Computed values

compound, space group, case, theory, remark, WF [eV]
HfSi, Pnma, "(110) surface, outer planes as cut: Hf/Si/Si/Hf at depths of 0.0/0.4/0.7/1.2 Å, axes: 6.9 × 3.8 × 5.2 Å", rev-vdW-DF2, not checked against measurements, 3.98
"bare NiSi(010), in the setting Pnma, whose b is the shortest axis", -, -, rev-vdW-DF2, "the thin slab distorts; the surface is metastable, as it has a lower form", 4.97